HSE06 predicts that BeCaO2 (beryllium calcium oxide) (space group I-42d, #122) (+1.5% biaxial strain in the (001) plane) has a computed Eg^dir of 6.556 eV, a median photon energy hν for optical transitions of 11.80 eV, a strain energy of 3.348 meV atom⁻¹ and an average in-plane stress (tensile positive) of 3.668 GPa.
HSE06 predicts that Sn3Cd3S4Se2 (space group C2/m, #12) has a computed Eg^dir of 1.030 eV.